{"compound": "SrGaSnH", "space_group": "P3m1", "method": "an independent-particle absorption spectrum (r2SCAN, shifted to G0W0's gap)", "spread of the absorption onset energy E_onset between polarisations [eV]": 0.58, "photovoltaic efficiency limit for an absorber thickness of 500 nm [%]": 22.9, "linear absorption coefficient at a wavelength of 1064 nm [per μm]": 0.00, "1064 nm birefringence": 0.884, "real refractive index (1064 nm)": 3.86, "computed energy of the absorption threshold above the fundamental gap [eV]": 0.31}
{"compound": "SiI₂", "space_group": "Pnma", "method": "r2SCAN with independent particles and HSE06's gap", "spread of the absorption onset energy E_onset between polarisations [eV]": 1.40}
{"compound": "MgIn₂Se₄", "space_group": "P-1", "system": "gap: HSE06, wavelength: 1550, thickness: 500", "method": "r2SCAN with independent particles and HSE06's gap", "spread of the absorption onset energy E_onset between polarisations [eV]": 0.14, "linear absorption coefficient at a wavelength of 1550 nm [per μm]": 0.00, "photovoltaic efficiency limit for an absorber thickness of 500 nm [%]": 17.9, "electronic contribution to the relative permittivity at the independent-particle level": 6.18}
{"compound": "Cs₃Sn₂Br₉", "space_group": "P3m1", "system": "gap: HSE06, wavelength: 589, thickness: 50", "method": "r2SCAN with independent particles and HSE06's gap", "spread of the absorption onset energy E_onset between polarisations [eV]": 0.01, "linear absorption coefficient at a wavelength of 589 nm [per μm]": 14.72, "photovoltaic efficiency limit for an absorber thickness of 50 nm [%]": 16.3, "electronic contribution to the relative permittivity at the independent-particle level": 4.47}
{"compound": "LiMg₄AlP₄", "space_group": "C2/m", "system": "gap: HSE06, wavelength: 589, thickness: 500", "method": "r2SCAN with independent particles and HSE06's gap", "spread of the absorption onset energy E_onset between polarisations [eV]": 0.16, "linear absorption coefficient at a wavelength of 589 nm [per μm]": 0.53, "photovoltaic efficiency limit for an absorber thickness of 500 nm [%]": 12.3, "electronic contribution to the relative permittivity at the independent-particle level": 8.19}
{"compound": "LiTaMoO₆", "space_group": "P2₁/c", "system": "gap: G0W0, wavelength: 285, thickness: 500", "method": "r2SCAN with independent particles and G0W0's gap", "spread of the absorption onset energy E_onset between polarisations [eV]": 0.13, "linear absorption coefficient at a wavelength of 285 nm [per μm]": 34.87, "electronic contribution to the relative permittivity at the independent-particle level": 5.77, "Abbe coefficient": 15.3}
{"compound": "Na₃Hg₆Sn₄F₂₃", "space_group": "P1", "system": "gap: G0W0, wavelength: 589, thickness: 500", "method": "r2SCAN with independent particles and G0W0's gap", "spread of the absorption onset energy E_onset between polarisations [eV]": 0.00, "linear absorption coefficient at a wavelength of 589 nm [per μm]": 0.00, "photovoltaic efficiency limit for an absorber thickness of 500 nm [%]": 0.0, "electronic contribution to the relative permittivity at the independent-particle level": 2.89, "Abbe coefficient": 20.0}
{"compound": "rhombohedral GeSe", "method": "an independent-particle absorption spectrum (r2SCAN+rVV10, shifted to G0W0's gap)", "spread of the absorption onset energy E_onset between polarisations [eV]": 0.06, "photovoltaic efficiency limit for an absorber thickness of 500 nm [%]": 19.3, "linear absorption coefficient at a wavelength of 1064 nm [per μm]": 5.14, "1064 nm birefringence": 0.413, "real refractive index (1064 nm)": 5.60, "computed energy of the absorption threshold above the fundamental gap [eV]": 0.12, "experimental value": "GeSe (Pnma): refractive index = 4.25 (at 589 nm)"}
{"compound": "Na₂Ni₃S₄", "space_group": "Fmmm", "system": "gap: HSE06, wavelength: 589, thickness: 500", "method": "r2SCAN with independent particles and HSE06's gap", "spread of the absorption onset energy E_onset between polarisations [eV]": 0.19, "linear absorption coefficient at a wavelength of 589 nm [per μm]": 0.08, "photovoltaic efficiency limit for an absorber thickness of 500 nm [%]": 14.0, "electronic contribution to the relative permittivity at the independent-particle level": 7.12}
{"compound": "Ba₂HfSbO₆", "space_group": "R3m", "system": "gap: G0W0, wavelength: 589, thickness: 500", "method": "r2SCAN with independent particles and G0W0's gap", "spread of the absorption onset energy E_onset between polarisations [eV]": 0.00, "linear absorption coefficient at a wavelength of 589 nm [per μm]": 0.00, "electronic contribution to the relative permittivity at the independent-particle level": 4.28, "Abbe coefficient": 24.3}
{"compound": "GeS2", "space_group": "Pnma", "system": "gap: HSE06, wavelength: 589, thickness: 500", "method": "r2SCAN with independent particles and HSE06's gap", "spread of the absorption onset energy E_onset between polarisations [eV]": 0.64, "linear absorption coefficient at a wavelength of 589 nm [per μm]": 0.00, "photovoltaic efficiency limit for an absorber thickness of 500 nm [%]": 6.0, "electronic contribution to the relative permittivity at the independent-particle level": 5.37}
{"compound": "LiIn₂SbS₂", "space_group": "I-4m2", "system": "gap: HSE06, wavelength: 589, thickness: 500", "method": "r2SCAN with independent particles and HSE06's gap", "spread of the absorption onset energy E_onset between polarisations [eV]": 0.58, "linear absorption coefficient at a wavelength of 589 nm [per μm]": 7.07, "photovoltaic efficiency limit for an absorber thickness of 500 nm [%]": 20.9, "electronic contribution to the relative permittivity at the independent-particle level": 7.91}
{"compound": "RbInSiO4", "space_group": "Pna21", "system": "gap: HSE06, wavelength: 589, thickness: 500", "method": "r2SCAN+rVV10 with independent particles and HSE06's gap", "spread of the absorption onset energy E_onset between polarisations [eV]": 0.26, "linear absorption coefficient at a wavelength of 589 nm [per μm]": 0.00, "electronic contribution to the relative permittivity at the independent-particle level": 2.68, "Abbe coefficient": 47.1}
{"compound": "RbSb(BF₄)F₃", "space_group": "P2₁3", "system": "gap: HSE06, wavelength: 193, thickness: 500", "method": "r2SCAN with independent particles and HSE06's gap", "spread of the absorption onset energy E_onset between polarisations [eV]": 0.00, "linear absorption coefficient at a wavelength of 193 nm [per μm]": 0.00, "electronic contribution to the relative permittivity at the independent-particle level": 2.13, "Abbe coefficient": 58.2}
{"compound": "LaOS", "space_group": "C2/m", "method": "an independent-particle absorption spectrum (r2SCAN, shifted to G0W0's gap)", "spread of the absorption onset energy E_onset between polarisations [eV]": 0.18, "computed energy of the absorption threshold above the fundamental gap [eV]": 0.35}
{"compound": "LiB₆C", "space_group": "Amm2", "system": "gap: G0W0, wavelength: 1550, thickness: 500", "method": "r2SCAN with independent particles and G0W0's gap", "spread of the absorption onset energy E_onset between polarisations [eV]": 1.27, "linear absorption coefficient at a wavelength of 1550 nm [per μm]": 0.00, "photovoltaic efficiency limit for an absorber thickness of 500 nm [%]": 1.4, "electronic contribution to the relative permittivity at the independent-particle level": 6.61}
{"compound": "SbSCl", "space_group": "C2/m", "method": "r2SCAN+D4 with independent particles and HSE06's gap", "spread of the absorption onset energy E_onset between polarisations [eV]": 0.19}
{"compound": "NaAgS", "space_group": "P4/nmm", "system": "gap: G0W0, wavelength: 589, thickness: 500", "method": "r2SCAN with independent particles and G0W0's gap", "spread of the absorption onset energy E_onset between polarisations [eV]": 0.62, "linear absorption coefficient at a wavelength of 589 nm [per μm]": 4.70, "photovoltaic efficiency limit for an absorber thickness of 500 nm [%]": 30.5, "electronic contribution to the relative permittivity at the independent-particle level": 5.61}